Simulation summary

formula	system	functional	remark	widest angle at hafnium between two Hf–O bonds [degrees]
gaseous Hf(OMe)4(py)	name: tetramethoxo(pyridine)hafnium	ωB97X-D3(BJ)	-	120
gaseous Hf(NiPr2)(OMe)3⁻	doublet, anion of: (diisopropylamido)trimethoxohafnium	ωB97X-D3(BJ)	the ion is at best metastable	159